Computed values

vdW-DF2 run on CF3COOH adsorbed on the bare (0001) facet of Co, coverage 1.19 per nm², intact finished: shortest bond from adsorbate C to surface Co = 1.99 Å
rev-vdW-DF2 run on CHNH(ads) on CoAl(110) with Al/Co termination finished: shortest bond from adsorbate C to surface Co = 1.90 Å, shortest bond from adsorbate C to surface Al = 2.42 Å, shortest bond from adsorbate N to surface Al = 1.94 Å, shortest bond from adsorbate N to surface Co = 2.01 Å, C-H bond length within the adsorbate = 1.10 Å, C-N bond length within the adsorbate = 1.39 Å
rev-vdW-DF2 run on CH3NHCHCH2(ads) on CoSi(100) with Co/Si termination finished: shortest bond from adsorbate C to surface Co = 2.03 Å, shortest bond from adsorbate N to surface Si = 1.99 Å, C-C bond length within the adsorbate = 1.41 Å, C-N bond length within the adsorbate = 1.48 Å
rev-vdW-DF2 run on ring-C6 adsorbed on Si-terminated CoSi2(111), ring-C6: a ring of bare carbon atoms finished: shortest bond from adsorbate C to surface Co = 2.01 Å, shortest bond from adsorbate C to surface Si = 1.83 Å, longest C-C bond length within the adsorbate = 1.44 Å